β-Si$_{3}$N$_{4}$, gold incorporated on the silicon sublattice, charge +1, spin 1, about C1 symmetry, nucleus: N with 2 Si at 1.74 to 1.75 Å and 1 Au at 2.04 Å, 2.98 Å from the atom with the most spin; hybrid DFT (HSE06); net p spin on the atom (in its PAW sphere) 0.100 electrons
alpha-quartz SiO$_{2}$ (P3$_{2}$21), complex of germanium incorporated on the silicon sublattice and nitrogen incorporated on the oxygen sublattice, charge 0, spin 1/2, about C1 symmetry, nucleus: N with 1 Si at 1.71 Å and 1 Ge at 1.80 Å, part of the defect and with the most spin; hybrid DFT (HSE06); net p spin on the atom (in its PAW sphere) 0.559 electrons
alpha-Al2O3 (R-3c), C on O's site, charge 0, spin 1, about C2 symmetry, nucleus: O with 4 Al at 1.85 to 2.06 Å, 2.6 Å from the atom with the most spin, mean of 2 alike; hybrid DFT (HSE06); net p spin on the atom (in its PAW sphere) 0.044 electrons
polar orthorhombic HfO$_{2}$ (Pca2$_{1}$), carbon incorporated on the oxygen sublattice, charge +1, spin 1/2, on the O site with 4 Hf at a mean 2.18 Å, about C1 symmetry, nucleus: O with 3 Hf at 2.04 to 2.15 Å, 2.72 Å from the atom with the most spin; hybrid DFT (HSE06) (remark: the electron may be partly the host's own); net p spin on the atom (in its PAW sphere) 0.024 electrons